V_O defect in the interface region of a-SiO2 on a-InGaZnO4, 6.4 Å deep in a-InGaZnO4, measured from interface 1 / TASK (remark: one site in one model; the glass itself may hold the carrier; the defect moves or rebonds away from this site; a lower structure may be missing; the same calculation in HSE06 missed its lab check) / transition level above valence band of amorphous InGaZnO4 (+2/0) 2.46 eV